Simulation summary

Compound & Theory & Remark & Segregation energy from the Ru lattice interior, most stable bulk site as reference (negative = stable segregation) [eV] \\
\hline
Ta diffusion along the (11-21)[1-100] symmetric tilt grain boundary in hcp Ru & r2SCAN meta-GGA & this method missed its lab check & -0.34 \\